zincblende indium monophosphide, Ni_i center, zero net charge
functional: r2SCAN
d(Ni–P) for the 3 closest P atoms: 2.34 angstrom
longitudinal force constant Φ_L(Ni–P) for the 3 P atoms nearest to Ni: 1.5 eV/Å²
d(Ni–In) for the 3 closest In atoms: 2.65 angstrom
longitudinal force constant Φ_L(Ni–In) for the 3 In atoms nearest to Ni: 2.2 eV/Å²